We ran DD-r2SCAN on Be on the Zr site in monoclinic zirconium(IV) oxide (net spin 0 μB at charge 0 and 1 μB at charge -1, in a metastable form at charge -1) (remark: it has rearranged away from the named sites; the same atoms are lower as another defect; one charge is never the lowest (negative U)) and found that its charge-state transition level (-1/0) referenced to the VBM is 2.18 eV and its charge-state transition level (-1/0) under the CBM is 3.83 eV.

We ran r2SCAN with HSE06 band edges on interstitial Ag in Aurivillius-phase SrBi2Ta2O9 [Cmc21] (remark: a lower state may be missing; less sure for a partly filled d or f shell; a charge may not be stable; the host's gap is unsure) and found that its charge-state transition level (+2/+3) referenced to the VBM is 1.19 eV, its charge-state transition level (+2/+3) under the CBM is 2.58 eV, its charge-state transition level (+1/+2) referenced to the VBM is 1.22 eV and its charge-state transition level (+1/+2) under the CBM is 2.55 eV.